DFT results

## loss of one H atom from adsorbed CH₃OH to the Ru(0001) surface, leaving CH₂OH* and H*, at a CH₂CHCHCH₂ precoverage of 2.0 per nm², lateral cell area: 1.02 nm²
rev-vdW-DF2 results
remark: this method missed its lab check on clean surfaces' barriers; it binds differently on the clean surface
ΔΔE_TS (covered − clean, each vs. gas phase): 0.25 eV

## H₂ dissociation (H₂* → 2 H*) on Ir(111) with 7.8 preadsorbed CO per nm², lateral cell area: 1.03 nm²
optB88-vdW//rev-vdW-DF2 results
remark: the same calculation in rev-vdW-DF2 missed its lab check on clean surfaces' barriers; DFT didn't follow the whole path; the clean surface's value is doubtful
ΔΔE_TS (covered − clean, each vs. gas phase): 0.12 eV

## loss of one F atom from adsorbed MoF₆ to the Mo(110) surface, leaving MoF₅* and F*, at a CH₃ precoverage of 3.6 per nm², lateral cell area: 1.12 nm²
optB88-vdW//rev-vdW-DF2 results
remark: the same calculation in rev-vdW-DF2 missed its lab check on clean surfaces' barriers; the saddle is mainly another motion than the bond's breaking; the clean surface's value is doubtful; further bonds break past the saddle
ΔΔE_TS (covered − clean, each vs. gas phase): -0.27 eV

## O₂(ads) → 2 O(ads) on acac-covered Rh(211) (1.7 ligands nm⁻²), 1.78 nm² cell, acac: acetylacetonate
r2SCAN+rVV10//rev-vdW-DF2 results
remark: the same calculation in rev-vdW-DF2 missed its lab check on clean surfaces' barriers; the slab's lower magnetic state isn't used; the clean surface's value is doubtful; the clean surface's cell may differ in width
ΔΔE_TS (covered − clean, each vs. gas phase): -0.10 eV